DFT results

cubic NaBaCePO6 (No. 216) (constrained to the NaBaCeSbO6 lattice) was studied in DFT-PBEsol, where its mean NN distance equals 2.106 Å and its mean distance between the phosphorus site and the 6 closest atoms equals 1.818 Å.
Within DFT-PBE, SrAl2TiO6 (Imm2) (-3% biaxial strain in the (010) plane, other dimensions held) is found to have a mean NN distance of 1.897 Å, a minimum first-shell distance around Sr of 2.235 Å and a maximum first-shell Sr–neighbour separation r_max of 2.439 Å.
Within DFT-r2SCAN, tetragonal Sr2ZrSnO6 (No. 87) (constrained to the Ba2ZrSnO6 lattice) is found to have a mean NN distance of 2.214 Å and a mean distance between the strontium site and the 12 closest atoms of 2.955 Å.
Within DFT-PBE, rhombohedral ordered LiCl0.5Br0.5 (No. 166) (shear strain of +2.25% between the [1-100] and [0001] directions) is found to have a mean NN distance of 2.613 Å, a minimum first-shell distance around Cl of 2.587 Å and a maximum first-shell Cl–neighbour separation r_max of 2.638 Å.
Within DFT-PBEsol, monoclinic ScInSi2O7 (No. 5) (+2% (010) biaxial strain, out-of-plane dimension fixed) is found to have a mean NN distance of 1.735 Å, a minimum first-shell distance around Si of 1.634 Å and a maximum first-shell Si–neighbour separation r_max of 1.659 Å.
tetragonal NbMoNi4Al2 (No. 123) (shear strain of +4.5% between the [001] and [100] directions) was studied in DFT-PBEsol, where its mean NN distance equals 2.485 Å, its minimum first-shell distance around Mo equals 2.499 Å and its maximum first-shell Mo–neighbour separation r_max equals 2.551 Å.
rhombohedral YAl5N6 (No. 155) (constrained to the ScAl5N6 lattice) was studied in DFT-PBE, where its mean NN distance equals 1.917 Å and its mean distance between the yttrium site and the 5 closest atoms equals 2.194 Å.
corundum V2O3 (R-3c) (on the lattice of Cr2O3) was studied in DFT-PBEsol, where its mean NN distance equals 1.934 Å and its mean distance between the vanadium site and the 6 closest atoms equals 1.975 Å.